First-principles data

compound, symmetry, case, method, remark, result, expt.
NbHf2TiO8, Pmmm, +2.4% biaxial strain in the (100) plane, PBEsol, -, longest distance from Hf to its first shell of neighbours 2.103 Å; strain normal to the (100) plane -1.633 %, -
CuSe2O5, C2/c, -1.5% biaxial strain in the (010) plane, LDA+U, not the ground state, net moment 0.00 μB per atom, -
GeSi7, P-4m2, -, PET-MAD-S 1.6 (machine-learned potential), without LO-TO splitting, top optical phonon 502 cm⁻¹, -
GaZnScC2, P-4m2, -, MACE-MPA-0 (machine-learned potential), -, volume 14.0 Å³ per atom, -
In2Pt8Te, P4/mmm, -1.5% biaxial strain in the (001) plane, PBEsol, -, "density of states within about 0.4 eV of the Fermi level 0.421 states/eV per atom; energy relative to the unstrained cell 5.040 meV/atom; mean in-plane stress, positive in tension -3.198 GPa", -
Ga5In2P2Sb5, Cm, -, PBE+D4, -, energy of formation -0.11 eV per atom, -
Ge2As2Te5, P-3m1, +2.4% biaxial strain in the (0001) plane, rev-vdW-DF2, doubtful: the gap is so narrow that the bands may be crossed or inverted, computed smallest direct gap 0.312 eV, -
Ge3N4, I-43d, -, PBEsol, -, density 5.692 g/cm³; mean distance to the nearest neighbour 1.858 Å; lattice constant a 6.837 Å; shortest distance from Ge to another atom 1.858 Å, Ge3N4 (phase not stated): density 5.25 g/cm³ (300 K)
GaAlNAs, P1, Cm order with 67% unlike pairs, r2SCAN, -, volume 16.4 Å³ per atom, -
CsPbFBr2, P4/mmm, -0.75% uniaxial strain along [110], rev-vdW-DF2, -, computed smallest direct gap 1.943 eV, -
Ni, Fm-3m, -, r2SCAN, -, density of states within about 0.2 eV of the Fermi level 1.216 states/eV per atom; mean Fermi velocity 3.604 10⁵ m/s; spin polarisation near the Fermi level -76.76 %; largest spin moment on one atom 0.807 μB, "ordered moment 0.6 μB (fcc, for Ni, 0 K, neutron diffraction)"
Cs2Pb2Br3I3, Pmmm, at 1 GPa, PBEsol, -, hole mass (harmonic mean over directions) 0.097 m_e, -
PdPtSi, F-43m, -, PET-OMat-S (machine-learned potential), -, lowest optical phonon at the zone centre (negative if imaginary) 169.7 cm⁻¹, -
SnMgNi2, Fm-3m, -, revPBE, -, density of states within about 0.2 eV of the Fermi level 0.498 states/eV per atom; mean Fermi velocity 6.456 10⁵ m/s, -
Zn2SiO4, I-42d, +3.6% uniaxial strain along [001], PBEsol, -, mean electron mass 0.33 electron masses, -
GaAl3N4, Cm, P3m1 order, r2SCAN, -, energy relative to the Pm order with 38% unlike pairs 1.941 meV/atom, -
Cs4BiVCl12, P-3m1, -, r2SCAN, doubtful: it includes the strain energy of another functional's geometry, energy of formation -1.71 eV per atom, -
ZrAl2SrO6, P4/mmm, -, PBEsol, -, elastic Debye temperature 778.8 K, -
layered TiLiO2, -, -, PBEsol, -, density 4.070 g/cm³; mean distance to the nearest neighbour 2.055 Å; lattice constant a 2.877 Å; lattice constant c 14.82 Å; mean distance from the Ti site to its 6 nearest neighbours 2.040 Å, "TiLiO2 (Fm-3m): density 3.8 g/cm³ (powder, cubic, disordered Li and Ti)"
cubic perovskite PbCsBr3, -, -, GW (G₀W₀@LDA), -, computed smallest direct gap 2.698 eV, -
SnZnSe2, Pm, -, BLYP, without LO-TO splitting, top optical phonon 180 cm⁻¹, -
GeC, R-3m, at 4.5 GPa, GFN1-xTB (tight binding), doubtful: it relaxed to a cell whose proportions differ from the given one's by over 8%, volume 16.1 Å³ per atom, -
BaSr2Hf3O9, P4/mmm, -, PBEsol, -, mean electron mass 0.46 electron masses, -
Pd3Fe, Pmmn, -, PBE, -, net moment 1.02 μB per atom, "Pd3Fe (Cu3Au type, Pm-3m): saturation moment per atom 1 μB (approximate value)"